First-principles data

1. LaCuO3 (space group R-3c): WC electronic density of states near the Fermi level (within about 0.2 eV) 0.280 states/eV per atom
2. SrLaNi4 (space group F-43m): vdW-DF2 computed VBM–CBM gap 0.00 eV
3. RbIrS2 (space group R-3m), in the unit cell of CsIrS2: r2SCAN average nearest-neighbor distance ⟨dNN⟩ 2.671 Å, mean bond length between the Rb site and its 6 nearest neighbours 3.347 Å
4. Na4BaSr3As4 (space group P-43m): r2SCAN V/N 32.0 Å3/atom